DFT-r2SCAN run on NiHf3S6 [R3], neutral S-site vacancy (V_S) finished: change in net magnetic moment per vacancy = 0.96 μ_B
r2SCAN+rVV10 run on LuCdAsSe [Pnma], neutral Se-site vacancy (V_Se) finished: change in net magnetic moment per vacancy = 0.00 μ_B
DFT-r2SCAN run on CaRhAs [Pnma], neutral Ca-site vacancy (V_Ca) finished: change in net magnetic moment per vacancy = 0.00 μ_B
DFT-HSE06 run on AlSiS [R-3m], neutral S-site vacancy (V_S) finished: change in net magnetic moment per vacancy = 0.00 μ_B
DFT-r2SCAN run on K2Au3Te3 [P-62m], neutral K-site vacancy (V_K) finished: change in net magnetic moment per vacancy = 0.00 μ_B
DFT-r2SCAN run on MnTi2N3 [I4/mmm], neutral N-site vacancy (V_N) finished: change in net magnetic moment per vacancy = 0.06 μ_B
DFT-r2SCAN run on KAu6Sb2 [P4/mmm], neutral K-site vacancy (V_K) finished: change in net magnetic moment per vacancy = 0.00 μ_B
DFT-r2SCAN run on Ti3VO6 [R-3], neutral O vacancy finished: change in net magnetic moment per vacancy = 0.00 μ_B
DFT-r2SCAN run on LuAsO3 [Pnma], neutral Lu-site vacancy (V_Lu) finished: change in net magnetic moment per vacancy = 1 μ_B
DFT-r2SCAN run on Ag2GaBO4 [I-4], neutral O-site vacancy (V_O) finished: change in net magnetic moment per vacancy = 0.00 μ_B
DFT-r2SCAN run on Hf3Pt2CuInSn2 [Imm2], neutral Cu-site vacancy (V_Cu) finished: change in net magnetic moment per vacancy = 0.00 μ_B
DFT-r2SCAN run on TaO(AsO4) [C2/c], neutral O-site vacancy (V_O) finished: change in net magnetic moment per vacancy = 0.00 μ_B